## amorphous Hf0.57Ti0.43Ox
r2SCAN results
remark: a learned potential made the glass
static dielectric constant ε_0: 24.4

## amorphous Se0.32Ge0.27Sb0.26Sn0.15
r2SCAN+rVV10 results
remark: a learned potential made the glass
mass density (ρ): 5.528 g/cm³
Young's modulus E: 34.8 GPa
⟨CN⟩: 3.19
mean bond length: 2.681 Å
ΔE_form: -0.0745 eV per atom

## amorphous Ti0.75Bi0.25O1.88
r2SCAN+rVV10 results
remark: a learned potential made the glass
mass density (ρ): 5.441 g/cm³
Young's modulus E: 98.8 GPa
mean number of nearest neighbours around a cation: 5.77
mean bond length: 2.055 Å
ΔE_form: -2.89 eV per atom

## amorphous S0.3Te0.26Ge0.23Sb0.21
r2SCAN with HSE06's shift results
remark: a learned potential made the glass; this method failed a lab check: Tauc gap, between like materials
calculated optical band gap (Tauc): 0.803 eV